tetragonal CaCuRuSi$_{2}$ (I-4m2), (100) facet, t$_{film}$ = 8.0 Å
functional: HSE06
remark: doubtful: it includes the strain energy of another functional's geometry
surface energy: 1.5 J/m^2

monoclinic CGe$_{4}$Si$_{4}$Sn (Cm)
functional: r2SCAN
density ρ: 4.446 g/cc
mean nearest-neighbour distance: 2.241 Å
lattice parameter a: 20.04 Å
b-axis lattice constant: 3.801 Å
unit-cell edge length c: 5.425 Å
β (conventional cell): 105.3 °

hexagonal SV (P-6m2), neutral H at an interstitial site, 36-atom host supercell, S-rich regime
functional: r2SCAN
formation energy E$_{f}$: 0.5 eV

monoclinic MoNbS$_{3}$Se (Pm), 2D sheet, 2-layer stack
functional: HSE03
remark: doubtful
E$_{vac}$ − E$_{F}$: 6.1 eV

Nb$_{5}$Ta$_{2}$, thin film exposing the (0001) face, film thickness ~13 Å, {111}-oriented with respect to the parent cubic axes, V in place of the outermost Ta
functional: HSE06
remark: doubtful: the result may owe much to the strain of another method's geometry
density of states within about 0.2 eV of the Fermi energy: 0.876 states/eV per atom
spin polarization near E$_{F}$: 5.32 %
maximum site-projected spin moment: 2.114 μ_B

Si3As4 (P-43m), neutral As-on-Si antisite, 28-atom cell, As-rich
functional: PBEsol
formation energy E$_{f}$: 0.6 eV

tetragonal Al$_{2}$CuIr$_{2}$NiZr$_{2}$ (P-4m2), neutral Ir-on-Al antisite, supercell size: 32 atoms, reference: pure elements
functional: r2SCAN+rVV10
remark: doubtful: it includes the strain energy of another functional's geometry
formation energy E$_{f}$: 1.5 eV

tetragonal CoCuNi$_{2}$ (P4/mmm)
functional: HSE06
remark: doubtful: it includes the strain energy of another functional's geometry
formation energy: 0.0 eV atom⁻¹

triclinic Ag$_{3}$AuHg$_{4}$S$_{4}$ (P-1)
functional: GW (G₀W₀@r2SCAN)
calculated bandgap energy: 1.5 eV

tetragonal Ir$_{5}$Sc$_{4}$Ti (P4/mmm)
functional: PBEsol
remark: without LO-TO splitting
highest optical phonon frequency at Γ: 338 1/cm

RbCoF3 (P4/mmm)
functional: PBEsol
lattice parameter a: 4.060 Å
unit-cell edge length c: 4.119 Å

trigonal PtRhRu$_{3}$ (P3m1)
functional: HSE06
density of states within about 0.4 eV of the Fermi energy: 0.785 states/eV per atom

cubic Ag$_{4}$Al$_{3}$Cu$_{4}$GaTi$_{4}$ (P-43m)
functional: PET-OMAD-S (machine-learned potential)
average volume per atom: 15 Å³/atom

orthorhombic Cu$_{2}$GeS$_{3}$ (Imm2), (010) facet, t$_{film}$ = 11.0 Å
functional: HSE06
ionization potential (IP): 5.3 eV

MnBiS2Br (C2/m), In substituting for Mn (next to 4 Br and 2 S), 1 in 6
functional: PBEsol+DMFT
remark: not the ground state
largest long-lived d-shell local moment in the paramagnetic state: 4.842 μ_B
maximum short-time (τ = 0) d-shell moment: 4.858 μ_B

tetragonal CdGeN$_{2}$ (I-42d), (110) facet, t$_{film}$ = 8.6 Å
functional: PBEsol
ionization potential (IP): 5.6 eV